Cu2O (111) with an Y2C (0001) overlayer was studied in r2SCAN+rVV10 with HSE06 band edges (remark: this method failed a lab check: a barrier's change between two metals on one substrate), where its n-type Schottky barrier height equals 0.51 eV and its p-type Schottky barrier height equals 1.44 eV.
Within r2SCAN with HSE06 band edges, the ErSi/BP (001) contact (remark: this method failed a lab check: a barrier's change between two contacts on one III–V crystal; this method failed a lab check: a barrier's change between two nitrides or other such compounds on Si or Ge; 4f levels left out) is found to have an n-type Schottky barrier height of 0.87 eV and a p-type Schottky barrier height of 1.08 eV.
the Re/BeTe (001) contact was studied in r2SCAN with HSE06 band edges (remark: this method failed a lab check: a barrier's change between two contacts on one III–V crystal; this method failed a lab check: a barrier's change between two nitrides or other such compounds on Si or Ge), where its n-type Schottky barrier height equals 2.28 eV and its p-type Schottky barrier height equals 0.13 eV.
the Ni3B/ZnS (110) contact was studied in r2SCAN with HSE06 band edges (remark: this method failed its lab check), where its n-type Schottky barrier height equals 1.40 eV and its p-type Schottky barrier height equals 1.96 eV.